We ran PET-OMAD-S (machine-learned potential) on SrPt$_{3}$Ga$_{4}$ (space group P4/mmm) and found that its lowest optical phonon at the zone centre (negative if imaginary) is 54.47 cm⁻¹. We ran r2SCAN meta-GGA on In5Al2As7 (space group R3m) and found that its lowest optical phonon at the zone centre (negative if imaginary) is 27.73 cm⁻¹, its mean lattice thermal conductivity at 300 K is 17.18 W/(m K), its lattice thermal conductivity across the c axis at 300 K is 19.13 W/(m K), its lattice thermal conductivity along the c axis at 300 K is 13.29 W/(m K) and its mean lattice thermal conductivity at 300 K with a single isotope of each element is 17.21 W/(m K). We ran r2SCAN meta-GGA on BaAu$_{2}$SnSe$_{4}$ (space group I222) and found that its lowest optical phonon at the zone centre (negative if imaginary) is 30.57 cm⁻¹. When Ti$_{2}$P$_{2}$TeSe (space group Imm2) (same cell size and shape as Zr$_{2}$P$_{2}$TeSe) is calculated with r2SCAN meta-GGA, the lowest optical phonon at the zone centre (negative if imaginary) is 105.2 cm⁻¹. We ran DFT (PBEsol) on LuTaN$_{2}$ (space group P6$_{3}$/mmc) and found that its lowest optical phonon at the zone centre (negative if imaginary) is 87.43 cm⁻¹. We ran DFT (PBEsol) on Cs2SrMg2S4 (space group C2/m) (+1.6% biaxial strain in the (001) plane, other dimensions held) and found that its lowest optical phonon at the zone centre (negative if imaginary) is 35.56 cm⁻¹. We ran r2SCAN meta-GGA on Heusler HfPd$_{2}$Sn (space group Fm$\bar{3}$m) and found that its lowest optical phonon at the zone centre (negative if imaginary) is 89.37 cm⁻¹. We ran DFT (PBEsol) on PbB2GeO6 (space group R-3) and found that its lowest optical phonon at the zone centre (negative if imaginary) is 88.42 cm⁻¹, its mean electronic relative permittivity is 4.101, its long-wavelength refractive index (mean over directions) is 2.025 and its birefringence (extraordinary less ordinary index) is -0.084.